- uncharged 180° domain wall in an NbOI2-type monolayer of NbOBr2, started between two pairs of chains, two walls per 2 cells: PBEsol (remark: not checked against measurements; the wall may be at a saddle, and functionals differ widely) domain wall formation energy (< 0 when stripe domains are lower in energy) 0.18 meV/Å, maximum polar displacement between domain walls normalized to the single-domain value 0.98
- uncharged 180° domain wall in a CuInP2S6-type monolayer of CuInP2Se6, started between two rows of mobile ions, two walls per 2 cells: PBEsol (remark: not checked against measurements; the wall may be at a saddle, and functionals differ widely) domain wall formation energy (< 0 when stripe domains are lower in energy) 1.08 meV/Å, maximum polar displacement between domain walls normalized to the single-domain value 0.99